crystal & case & method & remark & O 1s BE shift (initial state only) vs. mean O BE of the defect-free film [eV] & initial-state O 1s core-level shift (CLS) from the same atom's binding energy in the pristine structure [eV] \\
\hline
In-Ga-Zn oxide (amorphous, 4:2:3 metal atomic ratio) & O atom (bonded to 1 In and 2 Ga; 3.02 Å from the defect) at an O vacancy (charge +2; the missing O was bonded to 1 In, 1 Ga and 1 Zn; nearest metals In at 2.3 Å, Zn at 2.7 Å, Zn at 2.7 Å, Ga at 3.2 Å and Ga at 3.4 Å) & r2SCAN & not checked against measurements; a learned potential made the glass; includes a lasting rearrangement of the glass; without the cell's charged background, about 0.2 eV higher per unit of positive charge; with the core hole its sign may differ & 0.24 & 0.24 \\